First-principles data

A (1 0 0)-oriented surface of Pd2Pt5Fe5 (C2/m, no. 12) (6.0 Å slab) was studied in DFT-PBEsol, where its surface formation energy equals 2.38 J/m2.
A neutral O self-interstitial (O_i) in RuTiBa2O6 (P4/mmm, no. 123) (30 atoms per supercell) was studied in DFT-HSE06, where its density of states within about 0.4 eV of the Fermi energy equals 0.022 states/eV per atom, its spin polarisation in the vicinity of the Fermi level equals -94.30 %, its net spin magnetic moment per cell equals 6 μB and its largest single-site spin moment (m_max) equals 1.285 μB.
Within SCAN, NaAg11Sb4O16 (P2) (remark: doubtful: it includes the strain energy of another functional's geometry) is found to have an Ag3SbO4–Na3SbO4 mixing energy (P4122 endmembers as reference) of 0.270 meV per atom.
The (010) surface of Ta3W2C5 (Immm) (4.4 Å film) was studied in DFT-HSE06, where its work function φ equals 3.42 eV.
A neutral Ga self-interstitial (Ga_i) in GaZn3Cu4La2 (P-4m2, no. 115) (30 atoms per supercell) was studied in HISS, where its density of states within about 0.4 eV of the Fermi energy equals 0.422 states/eV per atom.
Within rVV10, a sheet of W2Mo3S2Se8 (Cm) (1 layer) is found to have a computed electronic band gap of 1.44 eV.
Ga2GeO5 (Pnnm, no. 58) was studied in DFT-HSE06, where its E_onset (α = 10 μm⁻¹) equals 5.737 eV, its optical reflectance for 589 nm light equals 7.328 %, its index of refraction at 589 nm equals 1.742, its optical extinction coefficient at a wavelength of 589 nm equals 0.000, its index of refraction at 193 nm equals 2.020 and its optical extinction coefficient at a wavelength of 193 nm equals 0.232.
Within r2SCAN+SOC, a (1 0 0)-oriented surface of Pb2Lu (I4/mmm, no. 139) (5.8 Å slab) is found to have a surface formation energy of 0.71 J/m2.
A (1 1 0)-oriented surface of Nb3Ta5 (P4/mmm, no. 123) (7.0 Å slab) was studied in DFT-r2SCAN, where its average nearest-neighbor distance equals 2.778 Å, its z_max − z_min of the slab's atomic positions equals 4.696 Å and its minimum distance between any two atoms equals 2.738 Å.
A (1 0 0)-oriented surface of Zn3PtBa (I4mm, no. 107) (4.4 Å slab) was studied in DFT (LDA) (remark: doubtful: the cells may differ in a second way, such as a distortion that only some of them made, so their differences needn't come from the stated change), where its work function φ equals 1.94 eV.
A (1 0 0)-oriented surface of PdLa3Ge3 (Imm2, no. 44) (10.6 Å slab) was studied in r2SCAN+D3(BJ)-ATM (remark: doubtful: it includes the strain energy of another functional's geometry), where its surface formation energy equals 1.11 J/m2.
Within MACE-MPA-0 (machine-learned potential), a substitutional Mg impurity at the Ti site (MgTi) in C15 Co2Ti (1 of 8 replaced) is found to have a substitutional energy of 0.81 eV.